| crystal | case | method | remark | quadrupole coupling C_Q of ¹⁷O [MHz] |
|---|---|---|---|---|
| amorphous indium gallium zinc oxide with an atomic ratio of In:Ga:Zn = 1:3:6 | O atom (bonded to 1 Ga and 3 Zn; 3.91 Å from the defect) at interstitial H (charge +1; as a hydroxyl; nearest metals Ga at 2.4 Å, Ga at 2.5 Å, Zn at 2.8 Å, In at 3.4 Å and Zn at 3.5 Å) | LAK on r²SCAN geometries | such values missed their lab check; a learned potential made the glass | 2.82 |